Calculated properties

## CaZn2(O2)(PO4)2 (Pbcn, no. 60)
r2SCAN results
largest spin moment within a sphere: 0.56 μB
mean spin splitting in the top 1 eV of filled states: 0.003 eV
mean spin splitting in the bottom 1 eV of empty states: 0.00 eV
best other order less best altermagnet: 0.0 meV per magnetic atom

## Na2MnSn2S6 (C2/m)
r2SCAN results
largest spin moment within a sphere: 4.37 μB

## manganese cobalt phosphide (Mn3CoP4) (Pm, no. 6)
r2SCAN results
largest spin moment within a sphere: 2.36 μB

## lanthanum cobalt arsenide (LaCo6As4) (P-6m2, no. 187)
r2SCAN results
largest spin moment within a sphere: 1.39 μB

## ScTi5In6 intermetallic (Immm, no. 71)
r2SCAN results
largest spin moment within a sphere: 1.23 μB

## lithium yttrium osmium oxide (Li4YOsO6) (C2, no. 5)
r2SCAN results
largest spin moment within a sphere: 1.38 μB

## silver cobalt selenide (AgCo5Se8) (Cm, no. 8)
r2SCAN results
largest spin moment within a sphere: 1.64 μB

## manganese (Cmcm, no. 63)
r2SCAN results
largest spin moment within a sphere: 3.84 μB
expt.: Mn (α-Mn, I-43m): ordered moment = 1.78 μB (for Mn, second of four inequivalent moments)

## GdHS (P-6m2)
r2SCAN results
largest spin moment within a sphere: 6.84 μB

## Fe2Ge3O8 (C2/m, no. 12)
r2SCAN+U results
largest spin moment within a sphere: 3.37 μB

## potassium uranium zirconium selenide (K2UZr2Se6) (C2/m, no. 12)
r2SCAN+rVV10 results
largest spin moment within a sphere: 2.42 μB

## Mn5Pd4Au intermetallic (P4/mmm, no. 123)
r2SCAN results
largest spin moment within a sphere: 4.15 μB

## Sc4Mg3Co2 (P2/m)
r2SCAN results
largest spin moment within a sphere: 1.13 μB

## 3R-niobium disulfide
r2SCAN+rVV10 results
largest spin moment within a sphere: 0.43 μB

## Mg3MnAu12 (P4/mmm)
r2SCAN results
largest spin moment within a sphere: 4.40 μB

## Nb2Co3Ir intermetallic (P63/mmc, no. 194)
r2SCAN results
largest spin moment within a sphere: 1.68 μB
best other order less best altermagnet: -101 meV per magnetic atom